Calculated properties

| Compound | Symmetry | System | Method | Remark | Result |
|---|---|---|---|---|---|
| amorphous Hf2Si2O5N2 | - | reaction Hf-O + NH3 → Hf-NH2 + H-O of one molecule with one Hf-O bond, at one 2.02 Å bond picked for a low transition state, with the attacked Hf bonded to 6 O, and the leaving O to 2 Hf at an angle of 104° to the bond | rev-vdW-DF2 on r²SCAN+rVV10 geometries | barely checked against measurements; a learned potential made the glass; other bonds change too; probably about 0.2 eV too low, to judge by coupled cluster on molecules; the search is unsure in glasses with a metal; includes a lasting rearrangement of the glass | reaction barrier measured from the free molecule and the empty glass 0.13 eV |
| Si–N bond cleavage in Si(OH)<sub>3</sub>-N(CH<sub>3</sub>)SiH<sub>3</sub> (a cluster model of SiCN) by F⁻ in aqueous solution | - | explicit solvation by 3 further H2O, 1 mol dm⁻³ etchant, by an associative mechanism | ωB97M-V/SMD//B3LYP-D4 | this method missed its lab check | IM3 adduct electronic energy (vs. free reactants) -44.3 kJ/mol; E<sub>elec</sub> rel. to isolated reactants (TS4, Si-N breaking) -40.0 kJ/mol; product complex (PC) electronic energy relative to infinitely separated reactants -78.2 kJ/mol |
| hydroxylated rutile SnO<sub>2</sub>(110) with surface densities of 4.7 terminal and 4.7 bridging OH per nm² | - | surface Sn atom (bonded to 5 O, and to O of the adsorbate; 2.0 Å below the adsorbate-free surface's top heavy atom) beside the adsorbed product of the step OH* + MeSO3H → O3SMe* + H2O, adsorption density 0.78 nm⁻² | HSE06 ΔSCF on r²SCAN+rVV10 geometries | its lab check passed, but had no case like this; the product may have lower forms | tin 3d5/2 core-electron binding energy shift (ΔCEBE) from the same level in the substrate 0.35 eV |
| Au on Si's site with added H near the interface of SiO2 on Si0.75Ge0.25(001) strained to Si | - | distance from interface 1 into the Si<sub>0.75</sub>Ge<sub>0.25</sub>: 3.6 Å | hybrid DFT (HSE06) | one site in one model | net spin moment of the cell at charge -1 1 μB; largest local magnetic moment by Hirshfeld analysis, on Ge, charge state -1 0.20 μB |
| bond scission in Ta(CH<sub>3</sub>)<sub>3</sub>Cl<sub>2</sub>* to give Ta(CH<sub>3</sub>)<sub>2</sub>Cl<sub>2</sub>* and CH<sub>3</sub>* on Al-terminated Al<sub>3</sub>Ta(110) with a pre-existing Ta adlayer of 17.9 atoms per nm² | - | simulation cell of 1.4 nm² in the surface plane | harmonic transition-state theory on RPBE//rev-vdW-DF2 | may be too fast, as any rise to the separated fragments isn't counted; DFT didn't follow the whole path; further bonds break past the saddle | log10 γ at 300 °C, γ = reaction probability per gas-surface collision 0.0 |
| the gas-phase ligand exchange ReF6 + SiCl4 → ReClF5 + SiCl3F | - | - | PW6B95-D3(BJ)//ωB97X-D3(BJ) | not checked against measurements; strong spin-orbit coupling is left out | 298 K reaction enthalpy -47.1 kJ/mol |
| amorphous In-Ga-Zn-O (In:Ga:Zn = 2:3:1) | - | Zn atom (bonded to 4 O; 3.07 Å from the defect) at an O vacancy (charge 0; the missing O was bonded to 2 In and 1 Ga; nearest metals Ga at 1.5 Å, In at 1.7 Å, In at 2.5 Å, Ga at 2.8 Å and Zn at 3.1 Å) | HSE06 on r²SCAN geometries | such values missed their lab check; a learned potential made the glass | C_Q(⁶⁷Zn) -22.0 MHz |
| arsenic dangling bond with two Ga neighbours and one Al neighbour plus an added F atom, near an Al<sub>2</sub>O<sub>3</sub>/GaAs(001) (As-terminated) interface | - | bottom As-terminated (001) GaAs/Al<sub>2</sub>O<sub>3</sub> interface #2, site 1.0 Å into GaAs | HISS | one site in one model; the site was built around H, so may be tight; a lower structure may be missing; the passivant doesn't stay bonded at the defect; the defect moves or rebonds away from this site; not checked against measurements | energy released on binding a free F atom with the Fermi level at the bottom of the GaAs conduction band 5.70 eV |
| initially bare amorphous InGaZnO4, after adsorbing 6.0 HCl per nm² | - | 1.16 nm² cell | RPBE//r²SCAN+rVV10 | a rebuilt layer, which a real surface needn't reach; one patch of a glass that a learned potential made | vacuum potential energy step change from the unmodified surface, relative to the deep-slab potential 0.46 eV |
| GaAl3P4 | P-43m | Zr on Ga's site, an ordered alloy | DD-RSH-CAM | this method missed its lab check on levels | 0–0 transition energy for hole capture starting from charge state 0 1.79 eV; reorganization energy for hole capture by the q = 0 defect 0.14 eV; mean phonon energy E<sub>ph</sub> for capture of a hole by the 0 charge state 47 meV; Huang–Rhys factor (lower bound) for hole capture in the 0 charge state 2.9; classical nonradiative hole-trapping barrier (defect charge 0 before capture) 5.00 eV; emission maximum assuming radiative hole capture by a center of charge 0 1.65 eV |
| protonolysis reaction CrO<sub>2</sub>Cl<sub>2</sub>(g) + HI(g) → CrO<sub>2</sub>ClI(g) + HCl(g) | - | - | transition-state theory with Eckart tunneling on ωB97M-V//ωB97X-D3(BJ) | this method missed its lab check on rates | log₁₀ of the second-order rate constant (cm³ molecule⁻¹ s⁻¹) in the infinite-pressure limit at 100 °C -25.3; log₁₀ of the second-order rate constant (cm³ molecule⁻¹ s⁻¹) in the infinite-pressure limit at 200 °C -22.7; log₁₀ of the second-order rate constant (cm³ molecule⁻¹ s⁻¹) in the infinite-pressure limit at 300 °C -21.0; log₁₀ of the second-order rate constant (cm³ molecule⁻¹ s⁻¹) in the infinite-pressure limit at 400 °C -19.8 |
| amorphous InGaO_x (In/Ga = 2/1) | - | Ga atom (bonded to 5 O; 3.87 Å from the defect) at two interstitial H from a split H2 (charge 0; as one H on metal and a hydroxyl; the metals nearest to either H are In at 1.7 Å, Ga at 2.5 Å, In at 2.7 Å, In at 2.8 Å and In at 3.0 Å) | DFT (r2SCAN) | not checked against measurements; a learned potential made the glass; with the core hole its sign may differ | Ga 1s binding energy shift without final-state effects, relative to the Ga average in the defect-free film -0.04 eV; ΔE<sub>B</sub>(Ga 1s, initial state) with respect to the same site in the defect-free cell 0.08 eV |
| ZnO:Ce (P63mc, [Ce] = 1.2×10²¹ cm⁻³, 2.78% of Zn sites) | - | q = 0 dopants in a periodic supercell, undoped-host r2SCAN lattice parameters, site symmetry C<sub>s</sub>, scalar-relativistic | HSE06 on r²SCAN geometries | not checked against measurements; another form is close in energy, and other methods may prefer it | theoretical mean energy of the majority-spin Ce f level in the gap (above the valence band edge) 1.90 eV; theoretical bottom of the majority-spin Ce f level in the gap (above the valence band edge) 1.86 eV; theoretical top of the majority-spin Ce f level in the gap (above the valence band edge) 1.92 eV; filling of the majority-spin Ce f level in the gap 100 %; share on Ce of the majority-spin Ce f level in the gap 91 % |
| c-In<sub>2</sub>O<sub>3</sub> | - | complex formed by substitutional nitrogen on the oxygen site and substitutional titanium on the indium site, charge +3, spin 1/2, on the In site with 6 O at a mean 2.19 Å, about C1 symmetry, nucleus: In with 5 O at 2.10 to 2.16 Å, 3.53 Å from the atom with the most spin | r²SCAN on HSE06 geometries | - | ¹¹⁵In nuclear quadrupole coupling constant 227 MHz; net unpaired spin inside the atomic Voronoi polyhedron 0.004 electrons |
| amorphous In-Ga-Zn oxide (In:Ga:Zn = 5:1:3) | - | H atom (of a hydroxyl; nearest O at 0.994 and 1.68 Å; its O has Ga at 1.97 Å (which has 4 O), In at 2.16 Å (5 O), Zn at 2.35 Å (5 O)) at interstitial H (charge +1; as a hydroxyl; nearest metals Ga at 2.3 Å, In at 2.5 Å, Ga at 2.8 Å, In at 2.9 Å and Zn at 3.0 Å) | LAK on r²SCAN geometries | such values missed their lab check, which had only other elements; a learned potential made the glass; includes a lasting rearrangement of the glass | ²H C_Q 0.208 MHz; quadrupole asymmetry parameter η 0.11 |
| CH<sub>3</sub>CH(CH<sub>3</sub>)OH* → CH<sub>3</sub>CH(CH<sub>2</sub>)OH* + H* on Mo(110) precovered with 1.8 CH<sub>2</sub>CHCHCH<sub>2</sub>/nm² | - | simulation cell of 1.12 nm² in the surface plane | harmonic transition-state theory on rev-vdW-DF2 | this method missed its lab check on clean surfaces' barriers; the layer has a lower arrangement that the search missed; any barrier to entering the layer is left out; may be too fast, as any rise to the separated fragments isn't counted | log10(reaction probability per collision from the gas) at 300 °C, site blocking by the layer ignored -2.1 |
| the aqueous cleavage of the Ge-Si bond of GeH2(SiH3)-SiH3 (a cluster model of SiGe) by OH⁻ | - | 1 further explicit water, etchant at 1 mol/L, direct path with no adduct | ωB97M-V/SMD//B3LYP-D4 | this method missed its lab check; with so few waters the barrier may be far off; ωB97M-V's barriers for Ge and SiGe are far above those from measured etch rates | Gibbs free energy barrier at 25 °C (largest rise from the reactants or any preceding minimum) 96.7 kJ/mol; log10 k (Eyring, per bond, k in s⁻¹, 25 °C, 1 M etchant) -4.2; log_10 of the per-bond second-order Eyring rate constant (M⁻¹ s⁻¹) at 25 °C in the dilute limit -4.2 |
| amorphous In-Zn oxide (In:Zn = 5:1) | - | O atom (bonded to 3 In and 1 Zn; 2.47 Å from the defect) at an O vacancy holding one H (charge +1; as H on metal; the missing O was bonded to 3 In; nearest metals In at 2.0 Å, In at 2.0 Å, In at 2.2 Å, Zn at 3.3 Å and In at 3.6 Å) | DFT (r2SCAN) | such values missed their lab check; a learned potential made the glass | oxygen-17 quadrupolar coupling C_Q -2.61 MHz; quadrupole asymmetry parameter η 0.25 |
| (111) face of bare silver | - | ordered monolayer of the phosphonic acid C12H24F3O3P (R-PO(OH)2 → RPO3H* + ½ H2, R = 12,12,12-trifluorododecyl), grafting density 4.63 molecules/nm², 1 per simulation cell | rev-vdW-DF2 | - | number of gauche torsions along the tails, N<sub>g</sub> 0 per cell; avg. no. of bonds to substrate 3 per molecule; mean molecule–substrate oxygen–silver bond distance 2.40 Å |
| Ge–O rupture in Ge(GeH<sub>3</sub>)<sub>2</sub>(OH)–OGeH<sub>3</sub> by HCl in aqueous medium (cluster model, native GeOx) | - | 3 additional explicit water molecules, 1 M preassociated etchant, associative pathway | ωB97M-V/C-PCM//B3LYP-D4 | this method missed its lab check | Gibbs free energy of the reactant complex relative to the separated reactants at 25 °C 10.7 kJ/mol; Gibbs free energy of the first transition state (Ge-Cl bond formation and H transfer) relative to the separated reactants at 25 °C 11.7 kJ/mol; G(adduct intermediate) − G(separated reactants) at 25 °C -0.2 kJ/mol; ΔG<sub>PC</sub> relative to isolated reactants (T = 25 °C) -1.1 kJ/mol |
| OZn | P6<sub>3</sub>mc | wurtzite, [2-1-10] tension under constant 2 GPa hydrostatic tensile stress, other stress components relaxed, stress and strain relative to the hydrostatic state | DFT (r2SCAN) | - | lateral strain ε<sub>lat</sub> parallel to [0001] at 15% axial extension -5.1 %; lateral strain ε<sub>lat</sub> parallel to [0001] at 17.5% axial extension -6.5 %; lateral strain ε<sub>lat</sub> parallel to [0001] at 18.2% axial extension -6.8 %; lateral strain ε<sub>lat</sub> parallel to [0001] at 20% axial extension -9.3 % |
| surface-hydroxylated m-HfO<sub>2</sub>(-111) (2.3 OH_t and 2.3 OH_br per nm²) | - | Br atom (bonded to Br, and to Hf of the surface) of intact adsorbed Br2, adsorption density 0.76 nm⁻² | r²SCAN ΔSCF on r²SCAN+rVV10 geometries | its lab check passed, but had no case like this; less sure, as electrons probably drifted into a level that the hole pulls down | Br 3d5/2 core ionization energy (relative to the vacuum level of the surface with no adsorbate, calibrated using one experimental peak) 75.47 eV |
| zinc-blende GeSi | F-43m | substitutional technetium on the silicon site, an ordered alloy, charge 0, spin 1/2, about D2d symmetry, nucleus: Tc with 4 Ge at 2.42 to 2.43 Å, part of the defect and with the most spin | PBEsol on HSE06 geometries | another electronic state than HSE06's; not a gapped ground state in this method | net unpaired spin inside the atomic Voronoi polyhedron 0.330 electrons |
| gaseous Hf(OMe)4(OMe2) | - | name: (dimethyl ether)tetramethoxohafnium | G0W0@ωB97X-D3(BJ)//ωB97X-D3(BJ) | not checked against measurements | binding energy of the occupied level numbered 19 from the HOMO, degenerate sets counted once 29.4 eV; binding energy of the occupied level numbered 20 from the HOMO, degenerate sets counted once 32.6 eV |
| dissociation of adsorbed Al(CH<sub>3</sub>)<sub>2</sub>Cl into Al(CH<sub>3</sub>)<sub>2</sub>* and Cl* on Al-terminated RuAl(100) bearing 1.9 PF<sub>3</sub> per nm² | - | simulation cell of 1.07 nm² in the surface plane | r²SCAN+rVV10//rev-vdW-DF2 | the same calculation in rev-vdW-DF2 missed its lab check on clean surfaces' barriers; an adsorbed state may be short-lived | intrinsic activation energy of the surface step, from the adsorbed reactant 0.53 eV |
| h-BN | P63/mmc | C on B's site next to Mg on B's site, at the measured lattice, charge +1, C1 symmetry, local vibrational mode: the only one, mainly a stretch of N-C | DFT (r2SCAN) | may lie within the host's longitudinal optical band | mode kinetic energy fraction on the defect C 0.47; modal KE fraction (N neighbour, 1.31 Å from defect C) 0.25; modal KE fraction (N neighbour, 1.38 Å from defect C) 0.03; angle of the mode eigenvector to the crystallographic c axis at the defect's carbon atom 84 ° |
| cubic O<sub>3</sub>Sc<sub>2</sub> | Ia-3 | substitutional iridium on the scandium site, at the 8a Wyckoff position with 6 O nearest neighbours, average distance 2.12 Å | r²SCAN with HSE06 band edges | spin-orbit coupling matters here, and is left out; less sure for a partly filled d or f shell; an unsure finite-size correction; the host's gap may be too narrow | (3-/4-) charge transition level above the VBM 4.76 eV; (3-/4-) charge transition level below the CBM 0.93 eV |
| diamond (C) | - | copper interstitial defect, neutral charge state, 1 unpaired electron, defect concentration 1 × 10²⁰ cm⁻³ | PBEsol (partly with r²SCAN force constants) + T-matrix and Boltzmann transport | the same calculation in r2SCAN missed its lab check; leaves out scattering by the defect's spin or reorientation; rough, as its electronic state depends on the k-points; the force constants are rough | k<sub>L</sub> (T = 200 K) 454 W/mK; k<sub>L</sub> (T = 400 K) 308 W/mK; k<sub>L</sub> (T = 600 K) 299 W/mK |
| unsupported (001) nanosheet comprising 6 cationic layers of orthorhombic Pca21-Hf<sub>0.5</sub>Zr<sub>0.5</sub>O<sub>2</sub> | - | polar along c, alternating Hf/Zr cation planes, 26 Å² surface cell with 1 O per face exchanged for 2 Cl each, faces named after the polarization direction as cut | HSE06 on r²SCAN+rVV10 geometries | not checked against measurements; the film left that phase as it relaxed, and what it became depends on the search; rough, as the bare film leaves this phase | reaction energy relative to the bare film per O replaced by 2 Cl, consuming HCl and releasing H<sub>2</sub>O (negative if favorable) -0.605 eV |
| H<sub>2</sub>SO<sub>4</sub>-aided water scission of the Si-O bond in Si(OH)<sub>3</sub>-OH, in the aqueous phase | - | microsolvated by 3 additional H2O, c(preassociated etchant) = 1 mol/L, competing associative path, not the lowest path found | PBE0-D3(BJ)/SMD//B3LYP-D4 | this method missed its lab check | Gibbs free energy barrier at 25 °C (largest rise from the reactants or any preceding minimum) 64.4 kJ/mol |
| the gas-phase oxidative addition IrCl(CO)2 + CH4 → IrH(CH3)Cl(CO)2 | - | - | PW6B95-D3(BJ)//ωB97X-D3(BJ) | the same calculation in ωB97M-V missed its lab check on transition metals' reaction enthalpies | 298 K reaction enthalpy 10.7 kJ/mol |
| amorphous La2Si2O7 | - | reaction La-O + CH3OH → La-OCH3 + H-O of one molecule with one La-O bond, at one 2.51 Å bond picked as typical, with the attacked La bonded to 7 O, and the leaving O to 1 Si and 2 La at angles of 97° and 136° to the bond | r²SCAN+rVV10 | this method missed its lab check on reaction energies; a learned potential made the glass; other bonds change too; the search is unsure in glasses with a metal; the molecule falls apart with no barrier | overall reaction energy from the free gas molecule and guest-free glass to the product (negative if downhill) 1.11 eV |